Computed values

At the r2SCAN meta-GGA level, Nd2MgGe2 (space group No. 127) shows a volume of 24.5 Å³/atom.

At the r2SCAN meta-GGA level, manganese disilicide (MnSi2) (space group No. 180) (remark: the magnetic order is undecided) shows a net magnetic moment of 0.33 μB/atom.

At the r2SCAN+rVV10 level, indium(II) telluride (InTe) (space group No. 10) shows a net magnetic moment of 0.00 μB/atom.

According to r2SCAN meta-GGA, cobalt monogermanide (CoGe) (space group No. 191) has a volume of 13.5 Å³/atom.